DFT results

HSE06+rVV10 on r²SCAN+rVV10 geometries run on one Fe atom on free-standing monolayer 1T-HfS2 with two S vacancies, one in each face and as close as they can be, where it lands, in a periodic sheet of 46 atoms finished: highest occupied level relative to vacuum on the atom side = -5.02 eV, LUMO energy relative to the vacuum level on the atom's side = -4.75 eV
r²SCAN+rVV10 run on lone ruthenium atom on a free-standing one-layer 1T-PtS2 membrane with one missing S atom in the top face, relaxed adsorption geometry, approach from above, periodic sheet of 47 atoms finished: highest occupied level relative to vacuum on the atom side = -5.75 eV, LUMO energy relative to the vacuum level on the atom's side = -4.66 eV
HSE06+rVV10 on r²SCAN+rVV10 geometries run on single Ga atom on freestanding monolayer h-BN with a tetravacancy (one N and its three nearest neighbours missing), adsorbed state, 68-atom supercell of the sheet finished: highest occupied level relative to vacuum on the atom side = -6.60 eV, LUMO energy relative to the vacuum level on the atom's side = -4.57 eV
r²SCAN+rVV10 run on one Mn atom on free-standing monolayer h-BN with a Stone-Wales defect, where it lands from above, in a periodic sheet of 72 atoms (remark: the atom heals the defect) finished: highest occupied level relative to vacuum on the atom side = -3.90 eV, LUMO energy relative to the vacuum level on the atom's side = -2.26 eV